r2SCAN+rVV10//rev-vdW-DF2 run on surface reaction CH₃C(C)CHC(CH₂)CH₂_ads → CH₃C(C)CC(CH₂)CH₂_ads + H_ads on single-crystal Ru(101̄5) (remark: the same calculation in rev-vdW-DF2 missed its lab check) finished: energy barrier for the surface reaction from the adsorbed initial state = 0.75 eV